The (110) surface of beta-MgPd3 [Pm-3m] was studied in DFT (r2SCAN), where its surface energy equals 1.57 J/m². a cubic cadmium sulfide (110)/zirconium oxysulfide (110) junction was studied in r2SCAN+rVV10 with HSE06 band edges, where its valence-band edge of the film above that of the substrate equals 0.513 eV and its conduction-band edge of the film above that of the substrate equals -0.859 eV. the indium monoselenide (0001) [P6_3/mmc]/AlInAs2(100) [zincblende (110)] interface was studied in r2SCAN+rVV10, where its work of separation (WoS) equals 0.202 J/m², its shortest distance across the interface equals 3.44 Å and its interface dipole potential step ΔV equals -0.0211 eV. a Ba3W2O9(11-20)/KInTe2(211) junction was studied in r2SCAN+rVV10 with HSE06 band edges, where its valence-band edge of the film above that of the substrate equals -2.17 eV and its conduction-band edge of the film above that of the substrate equals 1.14 eV. trinickel diselenide (11-20) on lithium hydroxide (001) was studied in r2SCAN+rVV10 with HSE06 band edges (remark: this method failed a lab check: a barrier's change between two metals on one substrate), where its electron injection barrier equals 1.98 eV and its hole injection barrier equals 4.20 eV. Within DFT (r2SCAN), Ca3Pt on amorphous HfO2 (remark: a learned potential made the glass; this method failed a lab check: effective work function on HfO₂) is found to have an effective gate work function φm,eff of 3.30 eV. Within r2SCAN+rVV10 with HSE06 band edges, a trigonal silica(01-11)/indium oxide (100) junction is found to have a valence-band edge of the film above that of the substrate of -2.44 eV and a conduction-band edge of the film above that of the substrate of 2.82 eV. P6/mmm TaB2(0001) on I-42d ZnSiAs2(101) was studied in r2SCAN+rVV10, where its shortest distance across the interface equals 2.52 Å and its interface dipole potential step ΔV equals 0.166 eV.